At the DFT-r2SCAN level, Mg<sub>i</sub> migration in zinc telluride (2+ charge state) (remark: this method missed its lab check) shows a 3D migration barrier of 0.61 eV.
At the DFT-r2SCAN level, N migration by the interstitial mechanism in MoS2 (space group P63/mmc) (bulk 2H, charge 0, unpaired electrons: 1) shows a migration energy barrier E<sub>m</sub> parallel to the (0 0 1) plane of 2.23 eV and an upper limit of the migration energy for three-dimensional diffusion of 2.47 eV.
At the RPA+ on HSE06's orbitals level, Br<sub>i</sub> migration in zinc blende ZnS (1+ charge state) (remark: this method missed its lab check) shows a 3D migration barrier of 0.85 eV.
At the DFT-r2SCAN level, Sb<sub>i</sub> migration in 3C-silicon carbide (3+ charge state) (remark: r2SCAN's barrier changed by -0.59 eV from the smaller supercell to the larger, so it may not be converged in the cell's size; In r2SCAN a form with the displaced host atom further from the guest, or the host further rearranged, lies up to 0.5 eV below the lowest compact form; this method missed its lab check) shows a 3D migration barrier of 3.45 eV.
According to DFT-HSE06, H<sub>i</sub> migration in germanium (1+ charge state) has a 3D migration barrier of 0.59 eV.
At the RPA+ on HSE06's orbitals level, vacancy-assisted diffusion of substitutional carbon on nitrogen sites in aluminum nitride (neutral charge state) (remark: this method missed its lab check) shows an energy barrier for diffusion within the (0 0 1) plane of 5.09 eV.
At the DFT-HSE06 level, Pd<sub>i</sub> migration in zircon-type ZrSiO<sub>4</sub> (neutral charge state) shows a migration barrier along [0 0 1] of 0.03 eV.
According to DFT-HSE06, vacancy-mediated iodine self-diffusion in rock salt sodium iodide (1+ charge state) has an E<sub>mig</sub> for a single NN jump of 4.57 Å of 0.69 eV.